First-principles data

Compound  Symmetry  Theory  Result
EuAg  Pnma  r²SCAN  electrons per atom (filled shells, Eu 5d) 1.5; band centre from the Fermi level (filled shells, Eu 5d) -1.91 eV; electrons per atom (filled shells, Eu 4f) 6.9; band centre from the Fermi level (filled shells, Eu 4f) -0.43 eV; electrons per atom (filled shells, Ag 4d) 9.8; band centre from the Fermi level (filled shells, Ag 4d) -5.14 eV
Ba₈Au₂Ga  Cm  r²SCAN  electrons per atom (filled shells, Ga 4p) 3.4; band centre from the Fermi level (filled shells, Ga 4p) -0.82 eV
CuSiF6·4H2O  P21/c  r²SCAN+U+rVV10  electrons per atom (filled shells, O 2p) 5.0; band centre from the valence band top (filled shells, O 2p) -3.91 eV; electrons per atom (filled shells, F 2p) 5.6; band centre from the valence band top (filled shells, F 2p) -3.35 eV
TaW  C2/m  r²SCAN  electrons per atom (filled shells, Ta 5d) 4.0; band centre from the Fermi level (filled shells, Ta 5d) -2.02 eV; electrons per atom (filled shells, W 5d) 5.0; band centre from the Fermi level (filled shells, W 5d) -2.30 eV
Cm6IrCl11  C2/m  r²SCAN+rVV10  electrons per atom (filled shells, Cl 3p) 5.3; band centre from the valence band top (filled shells, Cl 3p) -5.59 eV
C28H30N4O2S2  P-1  r²SCAN+rVV10  electrons per atom (filled shells, C 2p) 2.7; band centre from the valence band top (filled shells, C 2p) -5.48 eV; electrons per atom (filled shells, H 1s) 0.7; band centre from the valence band top (filled shells, H 1s) -5.96 eV; electrons per atom (filled shells, O 2p) 4.7; band centre from the valence band top (filled shells, O 2p) -3.71 eV
LaRu₂Al₃  Cmcm  r²SCAN  electrons per atom (filled shells, La 5d) 2.1; band centre from the Fermi level (filled shells, La 5d) -2.10 eV; electrons per atom (filled shells, La 4f) 0.2; band centre from the Fermi level (filled shells, La 4f) -1.52 eV; electrons per atom (filled shells, Ru 4d) 7.6; band centre from the Fermi level (filled shells, Ru 4d) -2.10 eV
SrMg₂F₆  P3̄1m  r²SCAN  electrons per atom (filled shells, F 2p) 5.8; band centre from the valence band top (filled shells, F 2p) -0.99 eV